First-principles data

TiAl7 in C2/m by DFT-r2SCAN -> DOS within ~0.4 eV of E_F 0.466 states/eV per atom
orthorhombic Ge5SiTa10 in F222, Ta-site vanadium (4-fold site), 1 in every 20 substituted by r²SCAN+D3(BJ) -> DOS within ~0.4 eV of E_F 0.371 states/eV per atom
tetragonal Ba3O6Ti2 in I4/mmm by DFT-r2SCAN -> DOS within ~0.4 eV of E_F 0.406 states/eV per atom
orthorhombic Cu3SiY2 in Pmm2, Si-site Al, 1 in every 4 substituted by DFT-PBEsol -> DOS within ~0.4 eV of E_F 0.594 states/eV per atom
triclinic As2GeSc6Te3 in P-1, neutral Te-on-Sc antisite defect (next to 1 As, 2 Ge and 3 Te), 36 atoms per supercell by DFT (LDA) -> DOS within ~0.4 eV of E_F 0.398 states/eV per atom
MgLa2Cu4Si3 in P-4m2 by HISS -> DOS within ~0.4 eV of E_F 0.327 states/eV per atom
β-MoB2 in R-3m, Fe substituting for Mo, 1 in 8 by DFT (LDA) -> DOS within ~0.4 eV of E_F 0.358 states/eV per atom
hexagonal CaGa3Pd2 in P6/mmm, Ga-site Zn, 1 in every 18 substituted by r²SCAN+D3(BJ)-ATM -> DOS within ~0.4 eV of E_F 0.409 states/eV per atom
tetragonal Co2Ga2IrMn2Pt in P-4m2, neutral Ga-on-Mn antisite defect, 32 atoms per supercell by DFT-r2SCAN -> DOS within ~0.4 eV of E_F 0.409 states/eV per atom, spin polarization around the Fermi energy 11.01 %, total spin magnetic moment of the cell 35.15 μ_B, maximum spin magnetic moment on a single atom 3.608 μ_B
tetragonal Al6IrLa in P4/mmm, neutral vacant Ir site, 32 atoms per supercell by OFR2 -> DOS within ~0.4 eV of E_F 0.322 states/eV per atom
AlC2Zr3 MAX phase in P6_3/mmc, Al-site Hg, 1 in every 6 substituted by DFT (LDA) -> DOS within ~0.4 eV of E_F 0.356 states/eV per atom
Hf3Si2 in P4/mbm, Au substituting for Hf (4-fold site), 1 in 24 by HSEsol -> DOS within ~0.4 eV of E_F 0.461 states/eV per atom
orthorhombic CNbTa in Pmc2_1 by vdW-DF3-opt1 -> DOS within ~0.4 eV of E_F 0.363 states/eV per atom, alloy formation enthalpy from the Pnma parent compounds Nb2C and Ta2C -2.400 meV/atom
monoclinic AgCu7 in P2/m, Cu-site Cd (site 5 of 5), 1 in every 28 substituted by r²SCAN+D3(BJ)-ATM -> DOS within ~0.4 eV of E_F 0.284 states/eV per atom
rhombohedral Al4Ir2LaPd in R-3m, Al-site Ga (13-fold site), 1 in every 16 substituted by DFT-r2SCAN -> DOS within ~0.4 eV of E_F 0.372 states/eV per atom
tetragonal FePt14Ta in P4/mmm by r²SCAN+rVV10 -> DOS within ~0.4 eV of E_F 0.928 states/eV per atom, spin polarization around the Fermi energy -2.43 %, maximum spin magnetic moment on a single atom 3.603 μ_B
tetragonal AlAu2InPd2Ti2 in P-4m2 by r²SCAN+SOC -> DOS within ~0.4 eV of E_F 0.547 states/eV per atom
orthorhombic F5OTi2 in Imm2, Ti-site Sc, 1 in every 8 substituted by DFT-PBEsol -> DOS within ~0.4 eV of E_F 0.381 states/eV per atom, spin polarization around the Fermi energy 57.86 %, total spin magnetic moment of the cell 2.963 μ_B, maximum spin magnetic moment on a single atom 0.406 μ_B
hexagonal Ca6NiSb2 in P-62m, Sb-site Pb, 1 in every 12 substituted by DFT-r2SCAN -> DOS within ~0.4 eV of E_F 0.571 states/eV per atom
orthorhombic Fe3MnNi3Pt in Imm2, Ni-site Zn (site 2 of 3), Zn doping level: 8.33% by DFT-PBEsol -> DOS within ~0.4 eV of E_F 1.043 states/eV per atom, spin polarization around the Fermi energy -2.04 %, total spin magnetic moment of the cell 49.01 μ_B, maximum spin magnetic moment on a single atom 2.778 μ_B
tetragonal Mn4Ti5W in P4/mmm by DFT-PBEsol -> DOS within ~0.4 eV of E_F 1.220 states/eV per atom
hexagonal B2Pt6Y in P6/mmm, neutral vacant Y site, 54 atoms per supercell by optB88-vdW -> DOS within ~0.4 eV of E_F 0.313 states/eV per atom
rhombohedral LaMgPd4Sc2 in R-3m by MS1 -> DOS within ~0.4 eV of E_F 0.615 states/eV per atom
V2W in I4/mmm, Ti substituting for V, 1 in 18 by r²SCAN+rVV10 -> DOS within ~0.4 eV of E_F 1.178 states/eV per atom
hexagonal AlAu5 in P-62m by DFT (LDA) -> DOS within ~0.4 eV of E_F 0.275 states/eV per atom
tetragonal AlCo4Fe3 in P4/mmm, Al-site Ga, 1 in every 4 substituted by DFT-PBEsol -> DOS within ~0.4 eV of E_F 0.685 states/eV per atom, spin polarization around the Fermi energy -44.67 %, total spin magnetic moment of the cell 56.05 μ_B, maximum spin magnetic moment on a single atom 2.785 μ_B
monoclinic Hf6O in C2/m, O-site S, 1 in every 4 substituted by DFT-PBEsol -> DOS within ~0.4 eV of E_F 0.663 states/eV per atom
hexagonal Rh3Y7 in P6_3mc, Y-site Lu (site 1 of 3), 1 in every 28 substituted by DFT-r2SCAN -> DOS within ~0.4 eV of E_F 1.011 states/eV per atom
trigonal Bi8NiPd3Pt4 in P-3m1 by DFT-r2SCAN -> DOS within ~0.4 eV of E_F 0.483 states/eV per atom, alloy formation enthalpy from the P-3m1 parent compounds NiPtBi2 and PdPtBi2 7.236 meV/atom
hexagonal InN2Ti3 in P6_3/mmc by DFT-r2SCAN -> DOS within ~0.4 eV of E_F 0.510 states/eV per atom
MgLa2CoC in P4/mmm, P substituting for C, 1 in 6 by DFT-r2SCAN -> DOS within ~0.4 eV of E_F 0.681 states/eV per atom
trigonal Al3CuNiPt in P3m1, neutral vacant Al site (next to 6 Al, 3 Cu, 2 Ni and 3 Pt), 36 atoms per supercell by HISS -> DOS within ~0.4 eV of E_F 0.180 states/eV per atom